Calculated properties

compound  space group  system  theory  remark  calculated band-gap energy [eV]
La₂O₂PSbZn₂  P4mm  +1.5% uniaxial strain along [100]  r2SCAN  -  0.24
CuFr₅O₂Te  P4/mmm  -1% biaxial strain in the (110) plane  HISS  -  1.94
In3Ga5Se5S3  P3m1  at 3 GPa  HISS  -  1.80
SnCdTe2  P3m1  -  WC  doubtful: the gap is so narrow that the bands may be crossed or inverted  0.07